Q: What does r2SCAN on HSE06 geometries give for a rhodium interstitial (Rh_{i}) in 4H-SiC (4H polytype, charge +1, spin 1, about C3v symmetry, nucleus: Si with 4 C at 1.85 to 1.88 Å, 4.0 Å from the atom with the most spin, mean of 3 alike) (remark: the ground state is unsure; the isotropic part lacks core polarization)?
A: The A_iso(²⁹Si) is -31.5 MHz and the anisotropic ²⁹Si hyperfine constant b (A∥ = a + 2b) is -3.53 MHz.

Q: What does r2SCAN on HSE06 geometries give for a selenium–nitrogen defect pair (SeSi–NSi) in Si (charge 0, spin 1/2, about C3v symmetry, nucleus: Si with 3 Si at 2.33 to 2.35 Å and 1 Se at 2.42 Å, with the most spin, mean of 3 alike) (remark: the cell is far too small for this state; sensitive to the k-mesh; the isotropic part lacks core polarization)?
A: The A_iso(²⁹Si) is -16.3 MHz and the anisotropic ²⁹Si hyperfine constant b (A∥ = a + 2b) is -6.20 MHz.